First-principles data

With r2SCAN+rVV10, we obtain for a vacuum-separated Hf0.5Zr0.5O2 (101) slab containing 5 cation planes and constructed from the tetragonal structure (space group P42/nmc) (indexed with a = 3.6 Å, b = 3.6 Å, c = 5.2 Å, alternating Hf/Zr layers, coverage of 6 H2O per 45 Å² surface cell on each side) (remark: not checked against measurements) a formation energy relative to monoclinic P21/c bulk and gas-phase H2O at 0 K of -148.8 meV per cation and a polymorph energy of the bulk from which the slab was cut, measured from the monoclinic (P21/c) bulk of 94.9 meV per cation.

With LDA on r2SCAN+rVV10 geometries, we obtain for an m-HfO2 (111) slab in vacuum (P21/c, 8 cation layers) (4 H2O adsorbed on each surface per 49 Å² cell) (remark: not checked against measurements) a formation energy relative to monoclinic P21/c bulk and gas-phase H2O at 0 K of -101.1 meV per cation.

With LDA on r2SCAN+rVV10 geometries, we obtain for an m-ZrO2 (111) slab in vacuum (P21/c, 2 cation layers) (4 H2O adsorbed on each surface per 49 Å² cell) (remark: not checked against measurements) a formation energy relative to monoclinic P21/c bulk and gas-phase H2O at 0 K of -393.3 meV per cation.